Computed values

crystal & symmetry & system & method & remark & result \\
\hline
gaseous SF4 & - & name: sulfur tetrafluoride & binary-encounter-Bethe (BEB) theory on G0W0 levels//ωB97X-D3(BJ) & not checked against measurements & electron energy at the peak of the ionization cross section 114 eV \\
(10-10) surface of AlN with one OH group bound to each outermost aluminum atom and one hydrogen atom to each outermost nitrogen atom & - & N atom (in C8H25HfN4; bonded to 2 C and Hf; one of 3 alike) of reacted Hf(NMe2)4 (split into C6H18HfN3 (on O) and C2H7N (with H from the slab, with no bond to the surface)), areal coverage of 1.08 per square nanometer & HSE06 ΔSCF on r²SCAN+rVV10 geometries & not checked against measurements; the surface is metastable, as it has a lower form; other products may be lower & core-level N 1s binding-energy shift (relative to N bonded to 2 C and Hf in gaseous Hf(NMe2)4) -1.30 eV \\
cubic Mo$_3$Si & #223 & free-standing (100) slab, 0.92 nm thick,, 7 atomic planes, Mo/Si termination top and bottom & r2SCAN & - & relaxed interlayer spacing (layers 1 and 2 from the top) 0.887 Å; relaxed interlayer spacing (layers 2 and 3 from the top) 1.432 Å; relaxed interlayer spacing (layers 3 and 4 from the top) 1.188 Å \\
SiHI$_2$(ads) → SiI$_2$(ads) + H(ads) on C54-TiSi$_2$(131) (Si/Ti termination, a < b < c) & - & - & r²SCAN+rVV10//rev-vdW-DF2 & not checked against measurements & reaction energy (each species adsorbed separately) 0.48 eV \\